Computed values

r2SCAN run on Cl substituting for Si at the coincidence interface of B20 CoSi(001) with Ti-terminated TiN(111), areal solute density 1/1.15 nm⁻², commensurate 6:15 surface cells, θ = 0°, ε(TiN) = 1.5%, -2.4% (remark: not checked against measurements; an idealized interface, with no sites tried inside the TiN; may not be fully relaxed; the host has moments that may be an artifact; the interface was relaxed in a higher electronic state) finished: segregation energy from a substitutional site in bulk CoSi (negative if bound) (most stable site) = -2.75 eV